Simulation summary

BaCaCdBi2 (Cmc21)
functional: r²SCAN+rVV10
principal component of the electric field gradient at the barium site: -2.03 ×10²¹ V/m²
asymmetry parameter η of the Ba EFG tensor: 0.99
absolute value of the nuclear quadrupole coupling constant of barium: 11.6 MHz
highest Ba NQR frequency: 6.68 MHz
principal component of the electric field gradient at the calcium site: 1.04 ×10²¹ V/m²
asymmetry parameter η of the Ca EFG tensor: 0.09